Computed values

Formula & Space group & Functional & Volume [A^3/atom] \\
\hline
Al$_{3}$P$_{2}$Sb & P3m1, #156 & DFT-LDA & 23 \\